According to r2SCAN, Ti4Ta3CrN6 (space group C2/m) has a mean distance from Cr to its 4 nearest neighbours of 2.062 Å and a mean distance from Ta to its 4 nearest neighbours of 2.136 Å.
At the r2SCAN level, ordered Cd0.2Hg0.8Se0.2S0.6Te0.2 (space group C222) shows an energy of formation of -0.32 eV per atom.
At the r²SCAN+SOC level, the (100) surface plane of AuAg2In (space group I4/mmm) (film thickness 4.1 Å) (remark: doubtful) shows a work function of 4.20 eV.
According to PBEsol, a V_O^0 center (3-fold site) in ZnBi2MnO6 (space group R3) (supercell of 30 atoms) has a net spin moment of the cell of 9 μB and a largest spin moment on one atom of 2.847 μB.
At the r²SCAN+D3(BJ) level, a nanosheet of ZrSnSe4 (space group Cmc21) (layer count 3) shows a mean electron mass of 0.53 electron masses.
According to HSE06, B substituting for C (next to 3 Ta and 3 Ti) in TaTi2C3 (space group P-3m1) (1 in 12) has a substitution energy of 0.52 eV.
At the r²SCAN+D3(BJ) level, I substituting for Cl in Fr2SiCl6 (space group Fm-3m) (1 in 24) shows a theoretical widest gap near the Fermi level of 3.071 eV and a theoretical gap between filled and empty levels of 3.071 eV.
According to LDA, Mg2Rh3In (space group Cmmm) has a density of states within about 0.2 eV of the Fermi level of 0.414 states/eV per atom.
According to HSE06, an Al_Ir^0 center in Ti3Ir2NiInAl2 (space group Amm2) (27-atom supercell, referenced to the pure elements) (remark: doubtful: it includes the strain energy of another functional's geometry) has a defect formation energy of 2.09 eV.
At the HSE06 level, a H_i^0 center in HfTa3C2 (space group P63/mmc) (supercell of 48 atoms) shows a density of states within about 0.4 eV of the Fermi level of 0.412 states/eV per atom.
According to PET-MAD-S 1.6 (machine-learned potential), AgHg2InSe3S (space group Cm) has a volume of 27.9 Å³ per atom.
At the TM level, the (110) surface plane of WRu2Ga (space group P4/mmm) (film thickness 4.2 Å) (remark: doubtful: it includes the strain energy of another functional's geometry) shows a surface energy of 2.74 J/m².
At the PBEsol level, the (110) surface plane of Ge2SnTe4 (space group C2/m) (film thickness 7.7 Å) shows a work function of 4.65 eV.
At the LDA level, the (100) surface of CoPd3 (space group I4/mmm) (3.8 Å film) shows a density of states within about 0.2 eV of the Fermi level of 1.505 states/eV per atom, a spin polarisation near the Fermi level of -71.32 % and a largest spin moment on one atom of 2.110 μB.
At the PBEsol level, a Mn_Mo center in Ti2MoPd (space group P4/mmm) (site fraction 1/8) shows a density of states within about 0.4 eV of the Fermi level of 0.733 states/eV per atom.
At the r2SCAN level, Zn substituting for Hg in AgCuHgSiSe4 (space group I-4) (1 in 4) shows a lattice constant a of 5.793 Å, a lattice constant c of 11.31 Å, a mean distance from the doped site to its 4 nearest neighbours of 2.549 Å and a change in volume per atom of -1.494 %.
At the rev-vdW-DF2 level, a V_Mo^0 center (site 2 of 2) in Mo2Ir3Rh3 (space group P-6m2) (supercell of 24 atoms) shows a density of states within about 0.4 eV of the Fermi level of 0.705 states/eV per atom.
At the r²SCAN+SOC level, Hf2ZrN (space group Pnna) shows a theoretical band gap of 0.00 eV.
At the PBEsol level, a V_Ba^0 center (18-fold site) in Ba3Cu3Si2 (space group R-3m) (supercell of 32 atoms) shows a density of states within about 0.4 eV of the Fermi level of 0.372 states/eV per atom.
According to PET-OMat-S (machine-learned potential), Mg3PdCu (space group Cmcm) has a lowest optical phonon at the zone centre (negative if imaginary) of 55.18 cm⁻¹.
According to LDA, the (110) surface plane of rock-salt gallium(II) telluride (space group Fm-3m) (film thickness 6.1 Å) (remark: doubtful: it includes the strain energy of another functional's geometry) has a surface energy of 0.60 J/m².
At the GW (G0W0@HSE06) level, strontium indate (SrIn2O4) (space group P21/m) shows a theoretical band gap of 4.10 eV. When SrIn2O4 (tunnel structure, Pnma) is measured, the band gap is 3.6 eV.
At the sX-LDA level, ordered Mg0.5Cd0.5Se (space group Cm) shows a theoretical band gap of 2.09 eV.
At the HSE12 level, the (010) surface plane of PbCd2Se3 (space group C2/c) (film thickness 18.5 Å) shows an ionization potential of 5.03 eV.